[r2SCAN] In2Ti3TeO12 (C2): cell volume per atom = 11.4 Å³/atom
[PBE] Cr(OH)3 (P31m): cell volume per atom = 8.4 Å³/atom